Task: estimate the PBE+D3(BJ) result for a sheet of 3R-Cl₂Zr (1 monolayer).
Answer: cleavage energy 0.32 J m⁻²

Q: What does PBE+D3(BJ) give for a sheet of SSeSn (Pm) (1 monolayer)?
A: The valence band maximum below the vacuum level is 6.12 eV.

Q: What does PBE give for a sheet of BiSbTe₃ (R3m) (1 monolayer)?
A: The calculated lowest direct bandgap is 1.079 eV.

Q: What does LAK give for the Mn_{Ru} defect in Ru-Ni-Al compound RuNiAl₆ (P-6m2) (1/4 substitution)?
A: The D(E) averaged from about 0.4 eV below to about 0.4 eV above E_F is 0.283 states/eV per atom.

Task: estimate the PET-MAD-S 1.6 (machine-learned potential) result for the (100) surface plane of cadmium zinc telluride Cd₂ZnTe₃ (I-4m2) (6.8 Å thin film).
Answer: surface energy per unit area 0.33 J m⁻²

Task: estimate the PBEsol result for Au substituting for Ag (site 1 of 2) in Ag (R-3m) (16.7% Au).
Answer: D(E) averaged from about 0.4 eV below to about 0.4 eV above E_F 0.270 states/eV per atom

Task: estimate the rev-vdW-DF2 result for a sheet of PtSSe (P2₁/m) (3 layers thick).
Answer: valence band maximum below the vacuum level 5.08 eV

Q: What does LDA give for a sheet of MnNiCl2Br2 (C2/m) (2 layers)?
A: The largest atomic spin magnetic moment is 4.477 Bohr magnetons.